DFT-r2SCAN run on Ti2PdPtIn2 (space group P-6m2) finished: logarithmic derivative of the magnetic moment with respect to volume = 3.47, bulk modulus = 136 GPa
DFT-r2SCAN run on ScFeCo (space group Imma) finished: logarithmic derivative of the magnetic moment with respect to volume = 0.89, bulk modulus = 129 GPa